Computed values

At the r²SCAN on r²SCAN+rVV10 geometries level, a free-standing α-Al2O3(0001) slab (corundum, R-3c) with 7 cation layers (4.8 × 4.8 × 13.0 Å indexing cell, p(2×2), bare, 2 Ca_Al with 1 V_O per 78 Å² cell, surface-cation-layer dopants) (remark: the same calculation in r2SCAN+rVV10 missed its lab check; includes a lasting rearrangement of the host with the dopants in the middle) shows a segregation energy of Ca from the film's middle, negative if favorable of -1.934 eV per Ca.

According to r2SCAN meta-GGA, (V_N + H) near the interface of polar-oriented GaN with overlying Si3N4 (3.4 Å inside the a-Si3N4 layer, measured from interface 1 with the Ga-face (0001) of GaN) (remark: one site in one model; the defect moves or rebonds away from this site; this method missed its lab check) has a Si-H bond length, charge state 0 of 1.463 Å, a harmonic Si-H stretching-mode wavenumber (q = 0) of 2308 cm^-1, an anharmonically corrected Si-H stretching frequency, q = 0 of 2239 cm^-1, a harmonic Si–deuterium stretch wavenumber, q = 0 of 1661 cm^-1 and an anharmonic Si–D stretching-mode wavenumber (q = 0) of 1625 cm^-1.

At the HSE06 hybrid DFT level, a Na-for-Zn substitution in orthorhombic MgZnO2 (Pmc2_1) (ordered alloy) (remark: a further charge may be stable; not checked against measurements) shows a lower end of the stable charge-state range of -1 e.

At the transition-state theory on PBEsol level, a single Na atom adsorbed on Pd(100) (remark: the same calculation in r2SCAN+rVV10 missed its lab check on barriers; only a scale, as the barrier is under 3 kT) shows a single-path hopping rate in the most favourable direction at 400 °C of 1.8e+11 s⁻¹.

At the HSE06 on r²SCAN geometries level, MgZnO2(Pmc21):F_O 6.25%, 2.6×10²¹ cm⁻³ (ordered alloy, periodic array of neutral dopants, site beside 2 Mg and 2 Zn, at the undoped r2SCAN lattice, site symmetry m, no spin-orbit coupling) (remark: not checked against measurements; another form is close in energy, and other methods may prefer it) shows a band velocity at the Fermi surface normalized to the undoped band's (corrected for the dopant array's band folding) of 1.04, an unfolded-band spectral weight at k_F of 95 %, a relative F weight in the band's Fermi-surface states of 2.7 % and a contribution of the replaced host atom to the band at the Fermi surface before doping of 3.6 %.

At the r²SCAN+rVV10 level, the band of the antisymmetric Hf-Cl stretch of Cl bonded to Hf and Rh (one mode per cell) at the reacting site after the step HfCl4 → HfCl3* + Cl* on uncovered (111) face of rhodium (simulation cell of 1.0 nm²) (remark: the product may have lower forms) shows an average interatomic distance in the bonds that stretch of 2.401 Å.

At the detailed balance with unit sticking on rev-vdW-DF2 level, Ti(CH3)2Cp2 adsorbed on Si/Ti-terminated C54-TiSi2(131) (axes a < b < c) (remark: this method missed its lab check on binding energies) shows a log10 of the desorption rate constant in s⁻¹ at 200 °C of -1.4, a log10 of the desorption rate constant in s⁻¹ at 300 °C of 2.0 and a log10 of the desorption rate constant in s⁻¹ at 400 °C of 4.3.

According to HSE06+D3(BJ), V_O near the a-SiO2/1L-MoS2 interface (8.0 Å into the amorphous SiO2 from interface 1, total charge 0, reaction: Si-Si + H2 → Si-H + H-Si) (remark: one path at one site in one model; may include a change elsewhere in the stack; not checked against measurements) has an initial-state energy relative to the isolated neutral site and gas-phase H2 of 0.12 eV, a transition-state energy, E_TS, with the bare neutral site and H2 in the gas phase as the energy zero of 2.25 eV and a final-state energy relative to the isolated neutral site and gas-phase H2 of -0.86 eV.

According to GGA-PBEsol, a single hafnium adatom at the B-type step edge, with its triangular microfacet, on platinum (111) (remark: the same calculation in r2SCAN+rVV10 missed its lab check on metal adatoms; one such structure, met by chance) has an E_ad from the free atom, after surface incorporation or rearrangement of -10.075 eV.

At the HSE06 ΔSCF on r²SCAN geometries level, an In atom (neighbours O at 2.03, 2.12, 2.18, 2.24 and 2.26 Å; nearest metal In at 3.08 Å; 3.99 Å from the defect) at an O vacancy (charge +2; the missing O was bonded to 3 In and 1 Zn; nearest metals Zn at 2.1 Å, In at 2.4 Å, In at 2.5 Å, In at 3.0 Å and Zn at 3.7 Å) in a-In-Zn-O (cation ratio In:Zn = 2:1) (remark: not checked against measurements; a learned potential made the glass; includes a lasting rearrangement of the glass; without the cell's charged background, about 0.2 eV higher per unit of positive charge) shows an In 3d core-level binding energy shift relative to the In average in the defect-free film of 0.14 eV.

According to PBEsol (partly with r²SCAN force constants) + T-matrix and Boltzmann transport, a C-for-O substitution in beta-gallium(III) oxide (C2/m) (threefold O site with two tetrahedral Ga neighbors, charge -1, 1 unpaired electron(s), no free-carrier scattering, 1×10²⁰ cm⁻³, direction-averaged) (remark: the same calculation in r2SCAN missed its lab check on dopants that give free carriers; the defect's scattering is probably a little low; leaves out scattering by the defect's spin or reorientation) has a phonon heat conductivity at a temperature of 200 K of 26.0 W/(m·K), a phonon heat conductivity at a temperature of 400 K of 11.7 W/(m·K) and a phonon heat conductivity at a temperature of 600 K of 7.62 W/(m·K).

According to r2SCAN meta-GGA, a free-standing (110) nanofilm (thickness 0.21 nm) of cubic osmium monosilicide (OsSi) (Pm-3m) (1 atom thick, at 300 K, current in the [1-10] direction) (remark: not checked against measurements; magnetic here, unlike the bulk, perhaps spuriously) has a width-normalized ballistic conductance of 4.18 G₀/nm, a Sharvin conductance per unit area of 1.56 ×10¹⁵ S/m², a Sharvin conductance per unit area relative to the bulk value of 3.41, a conductivity relative to bulk at the same constant relaxation time of 3.59 and a majority-spin fraction of the ballistic conductance of 49 %.